compound; method; remark; thermochemical threshold energy at 0 K [eV]
dissociative electron attachment to gas-phase AlH(NH₂) yielding H⁻ and Al(NH₂); ωB97M-V//ωB97X-D3(BJ); not checked against measurements; 0.84
RuHCl⁺ formation from gas-phase RuH₂Cl (e⁻ + RuH₂Cl → RuHCl⁺ + H + 2e⁻); CCSD(T)//ωB97X-D3(BJ); "not checked against measurements; a species has a lower, rearranged form"; 10.99